DFT results

[GGA-PBEsol] Ca₂Zn₃O₅ (R3m) (remark: doubtful): orientationally averaged electronic relative permittivity ε_r,∞ = 4.402, n_avg (long-wavelength limit, mean over directions) = 2.098
[r²SCAN] BaSrCrTaO₆ (F4̄3m), 8 GPa (remark: not the ground state): maximum spin magnetic moment on a single atom = 2.477 μB